DFT results

With HSE06, we obtain for Ag5Al3 (space group #65) (remark: doubtful: it includes the strain energy of another functional's geometry) a formation energy per atom of -0.04 eV atom⁻¹.
With PBEsol, we obtain for ordered BeSe0.75S0.25 (space group #38) a formation energy per atom of -0.81 eV atom⁻¹.
Calculations on Al2As3Ga2N (space group #8) with PBEsol yield a formation energy per atom of -0.33 eV atom⁻¹.
Calculations on C4MoTa4 (space group #87) with r²SCAN+rVV10 yield a formation energy per atom of -0.68 eV atom⁻¹.
Calculations on N2SSc4Sn (space group #187) with HSE06 yield a formation energy per atom of -1.71 eV atom⁻¹.
Calculations on PbS4Sr3 (space group #221) with r2SCAN yield a formation energy per atom of -2.03 eV atom⁻¹.
With r2SCAN, we obtain for Ag2Cl3K (space group #71) a formation energy per atom of -1.16 eV atom⁻¹.
Calculations on O8Sc3Y (space group #8) with MACE-MPA-0 (machine-learned potential) yield a formation energy per atom of -3.02 eV atom⁻¹.
With r²SCAN-L, we obtain for BCo2GeY (space group #107) (remark: doubtful: it includes the strain energy of another functional's geometry) a formation energy per atom of -0.51 eV atom⁻¹.
With r2SCAN, we obtain for O3PbZr (space group #167) a formation energy per atom of -2.75 eV atom⁻¹.
With PBEsol, we obtain for IrTi5 (space group #65) a formation energy per atom of -0.36 eV atom⁻¹.
Calculations on TiHf2O6 (space group P-31m) with SevenNet-0 (machine-learned potential) yield a formation energy per atom of -3.25 eV atom⁻¹.
Calculations on ordered Cs0.2Rb0.8Cl (space group #71) with optB88-vdW (remark: doubtful: it includes the strain energy of another functional's geometry) yield a formation energy per atom of -2.20 eV atom⁻¹.
With r2SCAN, we obtain for AgCuIn2S4 (space group #82) a formation energy per atom of -0.62 eV atom⁻¹.
Calculations on Rh5V3 (space group #38) with PBEsol yield a formation energy per atom of -0.38 eV atom⁻¹.
With PET-OMat-S (machine-learned potential), we obtain for MgPdPtTi (space group #216) a formation energy per atom of -0.76 eV atom⁻¹.
With PET-OMat-S (machine-learned potential), we obtain for Sm6Zn2CuAl3 (space group Cmmm) a formation energy per atom of -0.33 eV atom⁻¹.
With r2SCAN, we obtain for Ba2RhRuSi2 (space group #115) (remark: doubtful: it relaxed to a cell whose proportions differ from the given one's by over 8%) a formation energy per atom of -0.74 eV atom⁻¹.
Calculations on Cu2Ir (space group #12) with r2SCAN yield a formation energy per atom of 0.17 eV atom⁻¹.
Calculations on FO4TaZr (space group #17) with r2SCAN yield a formation energy per atom of -3.43 eV atom⁻¹.
Calculations on Ba2CaSSe3Sn (space group #6) with optPBE-vdW yield a formation energy per atom of -1.74 eV atom⁻¹.
Calculations on Al2GaMgZn (space group #107) with r2SCAN yield a formation energy per atom of -0.06 eV atom⁻¹.
Calculations on Be2Cd3S3Se2 (space group #160) with OFR2 (remark: doubtful: it includes the strain energy of another functional's geometry) yield a formation energy per atom of -0.69 eV atom⁻¹.
Calculations on Cl8Hg2PdRb2 (space group #12) with r²SCAN+D3(BJ)-ATM yield a formation energy per atom of -1.31 eV atom⁻¹.
Calculations on Ir3Ti4V (space group #139) with r2SCAN yield a formation energy per atom of -0.84 eV atom⁻¹.
Calculations on Na2Te5 (space group C2/m) with r²SCAN+SOC (remark: doubtful: it includes the strain energy of another functional's geometry) yield a formation energy per atom of -0.46 eV atom⁻¹.
Calculations on ScRh3B2 (space group P6/mmm) with HSE06 yield a formation energy per atom of -0.86 eV atom⁻¹.
Calculations on AsPbSr (space group #63) with PET-OMat-S (machine-learned potential) yield a formation energy per atom of -0.56 eV atom⁻¹.
With r2SCAN, we obtain for AuIn2SbTe2 (space group #119) a formation energy per atom of -0.27 eV atom⁻¹.
With AM05, we obtain for Li2Pb2PSb (space group R3m) a formation energy per atom of -0.15 eV atom⁻¹.
Calculations on BiNa3O9Ta2 (space group #164) with HSE06 yield a formation energy per atom of -2.13 eV atom⁻¹.
With HSE06, we obtain for NW2 (space group #59) a formation energy per atom of -0.12 eV atom⁻¹. As measured, NW2 (Fm-3m) has a formation enthalpy of -17 kcal/mol (298 K).